DFT results

According to RPBE on rescaled r²SCAN geometries, a freestanding 0.23-nm-thick (110)-oriented thin film of tetragonal MoSi2 (space group I4/mmm) (conduction along [1-1-1] at 300 K, thickness of 1 atomic plane) (remark: not checked against measurements) has a ballistic conductance per width (Fermi level shifted by -0.2 eV) of 4.48 G₀/nm, a ballistic conductance per width (Fermi level shifted by -0.1 eV) of 4.84 G₀/nm, a ballistic conductance per width (Fermi level shifted by +0.1 eV) of 5.35 G₀/nm and a ballistic conductance per width (Fermi level shifted by +0.2 eV) of 5.20 G₀/nm.

According to r²SCAN+rVV10, the reaction Si2H6(g) → Si2H5* + H* (dissociative adsorption) at two bonded surface atoms (bare Si and bare Si) on hydrogen-passivated silicon (110) surface outside the reaction site (1.25 nm² slab cell) (remark: not checked against measurements) has an adsorption energy before reaction (negative if bound) of -0.51 eV and a reaction energy (from the separated reactants to the product) of -2.43 eV.

At the HSE06 on r²SCAN+rVV10 geometries level, an unsupported (100) nanosheet comprising 8 cationic layers of orthorhombic Pca21-ZrO2 (polar along c, each face carrying 2 H2O per 26 Å² surface cell) (remark: not checked against measurements; sensitive to the arrangement of H) shows a magnitude of the difference between its faces' vacuum levels of 0.00 eV and a change in ionisation energy from the bare film (from the bulk band edge, mean of both faces) of -1.51 eV.

According to r²SCAN+rVV10 + spin-orbit coupling, free-standing monolayer MoSSe (Janus 2H) (remark: such values missed their lab check) has a valence band maximum relative to the vacuum level of -5.82 eV.

At the PBE0-D3(BJ)/SMD//B3LYP-D4 with no outer waters level, the aqueous conversion of [Ce(C6H5O7)(H2O)6] (capped square antiprismatic, doublet, ligand bound by 1 alcohol OH and 2 carboxyl O, protonated at coordinated alcohol O) to [Ce(C6H5O7)(H2O)5] (dodecahedral, doublet, ligand bound by 3 carboxyl O, protonated at alcohol O) (balanced by liquid water; ligand, in any protonation state: citrate) (remark: not checked against measurements) shows a standard Gibbs energy change at 25 °C of -1.3 kJ/mol.

At the ωB97M-V//ωB97X-D3(BJ) level, the gas-phase dissociation Y(iPr-fmd)2 → Y(iPr-fmd) + iPr-fmd (iPr-fmd: N,N'-diisopropylformamidinato) (remark: not checked against measurements) shows a bond dissociation energy at 0 K of 4.63 eV.

At the r²SCAN+rVV10 level, atomic Cl adsorbed on amorphous SiO2 with 4.1 F per nm² (coverage 0.69 per nm²) (remark: one small patch, and a learned potential made the glass; the surface is metastable, as it has a lower form) shows a shortest nonbonded distance from adsorbate Cl to surface O of 2.66 Å.

According to r²SCAN-D4//ωB97X-D3(BJ), the gas-phase dissociation Si(CH2SiMe3)Cl3 → Si(CH2SiMe3)Cl2 + Cl (remark: not checked against measurements) has a bond dissociation energy at 0 K of 4.65 eV.

At the scalar-relativistic Hartree-Fock level, a free pair of neutral fluorine and iridium atoms (most stable electronic state found, E = 0 for the dissociated atoms) (remark: not checked against measurements; lacks spin-orbit coupling, which matters here) shows an interaction energy (1.4 Å apart) of 5.303 eV, an interaction energy (1.5 Å apart) of 1.915 eV and an interaction energy (1.6 Å apart) of 0.106 eV.

At the transition-state theory with Eckart tunneling on ωB97M-V//ωB97X-D3(BJ) level, the gas-phase abstraction Pt(MeCp)(CH3)3 + OH → Pt(cyclo[C(CH2)CHCHCHCH])(CH3)3 + H2O (remark: not checked against measurements) shows a log10 of the rate constant in cm³ molecule⁻¹ s⁻¹ (100 °C, high-pressure limit) of -13.8, a log10 of the rate constant in cm³ molecule⁻¹ s⁻¹ (200 °C, high-pressure limit) of -13.7, a log10 of the rate constant in cm³ molecule⁻¹ s⁻¹ (300 °C, high-pressure limit) of -13.6 and a log10 of the rate constant in cm³ molecule⁻¹ s⁻¹ (400 °C, high-pressure limit) of -13.5.

According to PBE0-D3(BJ)//ωB97X-D3(BJ), the gas-phase reaction Ru(dmpd)2 + Si(OH)4 → Ru(OSi(OH)3)(dmpd) + Hdmpd (second reactant: a molecular model of a silanol, in a model with no Si-H; surface modeled: silica; Hdmpd: 2,4-dimethyl-1,3-pentadiene, dmpd: 2,4-dimethylpentadienyl) (remark: not checked against measurements; the new group bends back onto the metal, which a surface may not allow) has a reaction enthalpy at 298 K of 121.5 kJ/mol.

At the DFT (r2SCAN) level, interstitial Ti in hexagonal GaN (minimum-energy configuration at every charge state) (remark: not checked against measurements) shows a relaxation volume (charge +2, Fermi level at the valence band top) of 15.3 Å³, a relaxation volume (charge +2, Fermi level at the conduction band bottom) of 26.7 Å³, a slope of the formation energy with tensile biaxial strain in the (001) plane (charge +2, Fermi level at the valence band top) of -399 meV/% and a slope of the formation energy with tensile strain under uniaxial stress along [100] (charge +2, Fermi level at the valence band top) of -135 meV/%.

According to r²SCAN+rVV10, CoCp2 adsorbed on Ge(100)-(2×1), with one H on each dimer atom (molecular adsorption, coverage 0.78 nm⁻²) (remark: the gap nearly closes, so it's sensitive to the cell and method) has a net Bader charge on the adsorbate of 0.10 e, a vacuum level shift on adsorption of -0.55 eV and a magnitude of the adsorbate's Hirshfeld spin moment of 0.85 μB.

According to r²SCAN+rVV10, a short-circuited Ti(0001)/wurtzite AlN(0001)/Ti(0001) capacitor (8 cation planes thick, hcp Ti strained to fit the film, single domain, at the interface that the polarization points toward) (remark: not checked against measurements; the electrode is strained by up to 5.9%; an interface reacted; the film reconstructed here) has a distance from the film's outermost cations to the electrode's first plane of 2.25 Å, a buckling of the electrode's first plane of 0.00 Å, a Bader charge of the nearer half of the electrode of 27.22 e/nm², a mean Bader charge of the film's outermost N of -1.89 e and a greatest height of the film's N beyond its outermost cations of 3.33 Å.

According to DFT (r2SCAN), fcc Rh(111) slab with one C adsorbate atom per surface supercell (surface cell area 100 Å²) (remark: not checked against measurements) has a fraction of reflected electrons that keep their in-plane wavevector of 0.65 and a fraction of electrons reflected into another band of 0.38.

At the DFT (r2SCAN) level, an O atom (bonded to 3 Ga; 3.80 Å from the defect) at interstitial H (charge -1; as a hydroxyl; nearest metals Ga at 2.4 Å, In at 2.4 Å, Ga at 2.6 Å, Ga at 2.7 Å and Ga at 3.3 Å) in In-Ga-Zn oxide (amorphous, 1:4:1 metal atomic ratio) (remark: such values missed their lab check; a learned potential made the glass; metals trap two of the electrons, and in HSE06 such forms are almost never as stable as charge +1; includes a lasting rearrangement of the glass) shows a quadrupole coupling C_Q of ¹⁷O of 4.58 MHz and a field-gradient asymmetry η of 0.24.

According to r²SCAN ΔSCF, a native O interstitial adjacent to a native O interstitial in monoclinic HfO2 (charge -2, atom: O with 1 O at 1.45 Å and 4 Hf at 2.08 to 2.74 Å, part of the defect) (remark: such values missed their lab check) has a core-level O 1s binding-energy shift (relative to the mean over O's sites in the perfect crystal) of 1.03 eV, an initial-state part of the O 1s shift (relative to the mean over O's sites in the perfect crystal) of 1.03 eV and a final-state (screening) part of the O 1s shift (relative to the mean over O's sites in the perfect crystal) of 0.00 eV.

At the transition-state theory on r²SCAN+rVV10 level, a single Ru adatom on the Mo(110) surface alloy with 25 at.% Au in the outermost layer (remark: not checked against measurements; the added element's arrangement is assumed) shows a rate per path of hopping in the easiest direction (25 °C) of 4.8e-13 s⁻¹, a rate per path of hopping in the easiest direction (100 °C) of 4.3e-08 s⁻¹, a rate per path of hopping in the easiest direction (250 °C) of 0.019 s⁻¹ and a rate per path of hopping in the easiest direction (400 °C) of 25 s⁻¹.

At the r²SCAN+rVV10 level, the bcc Mo(110) / one sheet of graphene / hcp Ru(0001) junction (listed from the bottom up, matched at 17:24:18 surface cells, strained by up to 2.6%, each crystal's close-packed rows turned from the last one's by 5° then 29°, taking the sheet's zigzag rows) (remark: an idealized interface; a layer is distorted or partly rebuilt) shows a net Bader charge per area of the lower Mo of 3.2 e/nm², a net Bader charge per area of the graphene of -4.5 e/nm² and a net Bader charge per area of the upper Ru of 1.3 e/nm².

According to r²SCAN+rVV10, a 6-atom W cluster on bare WC(0001), ending in W (lowest-energy 2D structure, lying flat) has a shortest W-W distance within the cluster of 2.44 Å, a shortest distance to a surface W atom of 2.49 Å, a net Bader charge on the cluster of -0.87 e, a net Hirshfeld spin moment on the cluster of 0.1 μB and an adhesion energy against the free cluster frozen in this shape (positive if bound) of 22.44 eV.

According to r²SCAN-D4//ωB97X-D3(BJ), the ZrCl4⁻ + CO⁺ ion-pair channel of gas-phase ZrCl4(CO) under electron impact (remark: not checked against measurements) has a thermochemical threshold energy at 0 K of 12.59 eV.

According to DFT (r2SCAN), an O atom (bonded to 1 In, 1 Ga and 1 Zn; 3.95 Å from the defect) at an O vacancy (charge +2; the missing O was bonded to 2 In and 2 Zn; nearest metals In at 2.2 Å, In at 2.4 Å, Zn at 2.7 Å, Zn at 2.9 Å and Zn at 3.1 Å) in a-InGaZnO4 cooled at a rate of 270 × 10¹² K/s (remark: such values missed their lab check; a learned potential made the glass) has a quadrupole coupling C_Q of ¹⁷O of 4.47 MHz and a field-gradient asymmetry η of 0.26.

At the CCSD(T)//ωB97X-D3(BJ) level, the gas-phase dissociative electron attachment e⁻ + ZrCl3(OMe) → ZrCl3 + OCH3⁻ (remark: not checked against measurements) shows a thermochemical threshold energy at 0 K of 3.58 eV.

At the B2GP-PLYP-D3(BJ)//ωB97X-D3(BJ) level, the gas-phase dissociative ionization e⁻ + C2F5Br → CF2BrCF2⁺ + F + 2 e⁻ (parent molecule: bromopentafluoroethane) (remark: this method's mean absolute error is over its lab check's limit) shows a thermochemical threshold energy at 0 K of 13.95 eV.

At the DFT (r2SCAN) level, a Zn atom (bonded to 4 O; to 5 O without the defect; 3.96 Å from the defect) at an O vacancy (charge 0; the missing O was bonded to 2 In and 1 Ga; nearest metals In at 1.7 Å, In at 1.8 Å, Ga at 2.2 Å, In at 3.6 Å and Zn at 3.8 Å) in In-Ga-Zn oxide (amorphous, 10:1:1 metal atomic ratio) (remark: such values missed their lab check; a learned potential made the glass; it may ionize in a larger cell) shows a quadrupole coupling C_Q of ⁶⁷Zn of 31.2 MHz and a field-gradient asymmetry η of 0.42.

At the RPBE//rev-vdW-DF2 level, the reaction Al(CH3CH(CH3)O)(N(CH3)2)* → Al(CH3CH(CH3)O)* + N(CH3)2* on Al-terminated Al3Ti(110) shows an activation barrier from the adsorbed reactant of 0.92 eV.

At the PW6B95-D3(BJ)//ωB97X-D3(BJ) level, the gas-phase ligand exchange InF3 + AlCl3 → InClF2 + AlCl2F (remark: not checked against measurements) shows a reaction enthalpy at 298 K of -85.8 kJ/mol.

At the DFT (r2SCAN) level, O at the As position adjacent to interstitial H in B3 AlAs (charge 0, Cs symmetry, local vibrational mode: the 9th highest of 10 found about its light atoms, in a phonon gap) (remark: its lab check passed, but had no case like this; further local modes may be missing) shows an isotope shift of the harmonic wavenumber (¹⁸O in place of ¹⁶O at the defect's O) of -1.8 cm-1.

According to binary-encounter-Bethe (BEB) theory on Hartree-Fock orbitals with an ωB97M-V threshold, gaseous TiH3 (name: titanium trihydride) (remark: not checked against measurements; Hartree-Fock's electronic state may differ from DFT's; may be too high, from the shift of the highest orbital) has a total electron-impact ionization cross section at 10 eV of 0.591 Å², a total electron-impact ionization cross section at 12 eV of 1.59 Å², a total electron-impact ionization cross section at 15 eV of 2.98 Å², a total electron-impact ionization cross section at 20 eV of 4.69 Å², a total electron-impact ionization cross section at 30 eV of 6.37 Å² and a total electron-impact ionization cross section at 50 eV of 7.11 Å².

According to optB88-vdW//rev-vdW-DF2, the reaction RhCl(CO)2* + Si* → Rh(CO)2* + SiCl* on Si-terminated MnP-type RhSi(011) (axes b < a < c) (remark: this method puts whole depositions too far uphill) has a reaction energy (each species adsorbed separately) of -0.32 eV.

According to RPBE on r²SCAN+rVV10 geometries, a shorted capacitor of polar (Pca21) Hf0.5Zr0.5O2 (001) between Ti-ended TiN(111) electrodes (8 cation planes thick, ordered alloy, rock-salt TiN strained to fit the film, abrupt single-domain model, polarization counted from cubic fluorite, with Ti in place of all the outermost cations at its top interface, polarized toward the top interface) (remark: not checked against measurements; sensitive to spin; the film became distorted at an interface; the reference film became distorted at an interface) has a shift of the top interface's electron barrier from the stoichiometric interface's of 0.12 eV.

At the PBEsol + defect scattering theory level, Hf at the Al position in cubic RuAl (space group Pm-3m) (remark: not checked against measurements) shows a residual resistivity in the dilute limit of 3.65 μΩ cm per at.%.